Calculated properties

Task: estimate the r²SCAN result for the (10-10) Sc2AsS surface [R-3m, #166] (10.8 Å film).
Answer: mean distance to the nearest neighbour 2.574 Å, distance between the film's outermost nuclei 10.11 Å and shortest distance between two atoms 2.470 Å

Q: What does PET-MAD-S 1.6 (machine-learned potential) give for Zn2AuMg [I-4m2, #119] (remark: without LO-TO splitting)?
A: The highest zone-center phonon is 264 cm-1.

Task: estimate the PBEsol+D3 result for SnGeSi4N8 [Pm, #6].
Answer: volume 11.7 Å³/atom

Q: What does r²SCAN give for the (110) Zn2HfSc surface [P4/mmm, #123] (4.6 Å film)?
A: The density of states within about 0.2 eV of the Fermi level is 1.254 states/eV per atom.

Q: What does WC give for Ti substituting for V in NbVAl6 [P4/mmm] (1 in 4)?
A: The density of states within about 0.4 eV of the Fermi level is 0.267 states/eV per atom.

Task: estimate the PBEsol result for the (11-20) GaTi2C surface [R-3m, #166] (4.6 Å film).
Answer: surface energy 2.63 J/m2

Q: What does HSE06 give for the (11-20) surface of CaAuSb [P63mc] (7.0 Å film)?
A: The calculated smallest direct gap is 0.556 eV.

Task: estimate the LDA result for Z-phase TaCrN [P4/nmm].
Answer: density of states within about 0.4 eV of the Fermi level 0.362 states/eV per atom

Q: What does r²SCAN give for a neutral hafnium monovacancy (VHf) (next to 6 Hf, 4 Ir and 4 Zn) in Zn3IrHf4 [Pmmm, #47] (32-atom cell)?
A: The density of states within about 0.4 eV of the Fermi level is 0.487 states/eV per atom.

Task: estimate the PBEsol+DMFT result for calcium on the barium site (CaBa) in cubic NbBaO3 (1 in 8).
Answer: largest lasting moment of a d shell in the paramagnet 0.193 μB and largest instantaneous moment of a d shell 1.486 μB

Task: estimate the r²SCAN result for thallium on the aluminum site (TlAl) in AlZn3Pd4Sr2 [P-4m2, #115] (1 in 4).
Answer: lattice constant a 4.350 Å, lattice constant c 10.53 Å, mean distance from the doped site to its 4 nearest neighbours 2.741 Å and change in volume per atom 1.309 %

Q: What does PBEsol give for Ba2Rh [P-3m1]?
A: The bulk modulus is 13 GPa.

Task: estimate the PBEsol+DMFT result for Al4CuNiPt2 [P4mm, #99].
Answer: largest lasting moment of a d shell in the paramagnet 0.039 μB, largest instantaneous moment of a d shell 0.914 μB and mass enhancement of the quasiparticles 1.028

Task: estimate the HSE06 result for SnWV [I4/mmm, #139] (remark: doubtful: it includes the strain energy of another functional's geometry).
Answer: formation energy -0.02 eV/atom

Q: What does optB88-vdW give for titanium on the tantalum site (Ti_Ta) in RhVTa2 [P42/mmc, #131] (1 in 16) (remark: doubtful: it includes the strain energy of another functional's geometry)?
A: The substitution energy is -0.44 eV.

Q: What does PBEsol give for Zn4Si3GeO12 [P-1]?
A: The static dielectric constant is 22.3.